Simulation summary

[r2SCAN] amorphous form of InGaZnO4, O atom (bonded to 2 In and 2 Zn; 3.87 Å from the defect) at an O vacancy holding one H (charge -1; as H on metal; the missing O was bonded to 1 In, 1 Ga and 1 Zn; nearest metals In at 1.9 Å, Ga at 2.1 Å, Zn at 2.1 Å, Ga at 2.8 Å and Ga at 3.2 Å) (remark: not checked against measurements; a learned potential made the glass; it may ionize in a larger cell; metals trap two of the electrons, and in HSE06 such forms are almost never as stable as charge +1; without the cell's charged background, about 0.2 eV higher per unit of positive charge; with the core hole its sign may differ): initial-state O 1s binding-energy shift (relative to its element's mean in the defect-free film) = 0.01 eV, initial-state O 1s binding-energy shift (relative to the same atom without the defect) = -0.14 eV
[r2SCAN] amorphous mixed oxide of indium, gallium and zinc in the atomic proportions 2:1:2, O atom (bonded to 1 In, 2 Ga and 1 Zn; 3.40 Å from the defect) at an O vacancy holding two H (charge 0; as two H on metals; the missing O was bonded to 2 In, 1 Ga and 1 Zn; nearest metals Zn at 1.9 Å, In at 2.2 Å, Ga at 2.3 Å, In at 2.6 Å and Zn at 3.1 Å) (remark: not checked against measurements; a learned potential made the glass; includes a lasting rearrangement of the glass; with the core hole its sign may differ): initial-state O 1s binding-energy shift (relative to its element's mean in the defect-free film) = 0.27 eV, initial-state O 1s binding-energy shift (relative to the same atom without the defect) = 0.08 eV